DFT results

amorphous InGaZnO4, Zn atom (with a share of the trapped electrons; neighbours O at 2.02, 2.05 and 2.08 Å; nearest metal Ga at 2.50 Å; 1.48 Å from the defect) at an O vacancy (charge 0; the missing O was bonded to 1 Ga and 2 Zn; nearest metals Ga at 1.5 Å, Zn at 1.5 Å, Zn at 2.2 Å, Ga at 3.2 Å and Ga at 3.6 Å)
functional: LAK ΔSCF on r2SCAN geometries
remark: not checked against measurements; a learned potential made the glass
Zn 2p XPS binding energy shift vs. the mean over Zn atoms in the defect-free film: 0.03 eV